First-principles data

- gallium mononitride (GaN), arsenic replacing nitrogen complexed with iron replacing gallium, charge +1, spin 2, about C3v symmetry, nucleus: Ga with 4 N at 1.94 to 2.00 Å, 4.66 Å from the atom with the most spin: DD-PBE0 on HSE06 geometries (remark: may be spin-contaminated; the isotropic part lacks core polarization) isotropic hf interaction constant a of ⁶⁹Ga 1.60 MHz, dipolar hyperfine coupling T(⁶⁹Ga) (A∥ = A_iso + 2T) 0.54 MHz
- monoclinic gallium sesquioxide, selenium replacing oxygen, charge +1, spin 1/2, on the O site with 3 Ga at a mean 1.91 Å, about C1 symmetry, nucleus: Ga with 5 O at 1.91 to 2.07 Å and 1 Se at 2.51 Å, 2.51 Å from the atom with the most spin: r2SCAN on HSE06 geometries (remark: this charge is never the stable one; the isotropic part lacks core polarization; in a test radical the isotropic part was over 25% off the all-electron value) isotropic hf interaction constant a of ⁶⁹Ga 23.7 MHz, dipolar hyperfine coupling T(⁶⁹Ga) (A∥ = A_iso + 2T) 10.8 MHz